RPA@PBEsol predicts that hexagonal VNi5 (space group P-62m) (remark: doubtful: it includes the strain energy of another functional's geometry) has an enthalpy of formation of -0.11 eV per atom. BLYP predicts that Cd5OS4 (space group I-4m2) (remark: doubtful: it includes the strain energy of another functional's geometry) has an enthalpy of formation of -0.85 eV per atom. MS1 gives orthorhombic KMgVO4 (space group Cmcm) an enthalpy of formation of -2.48 eV per atom. MACE-MPA-0 (machine-learned potential) predicts that tetragonal BaInGaTe4 (space group P-42m) has an enthalpy of formation of -0.82 eV per atom.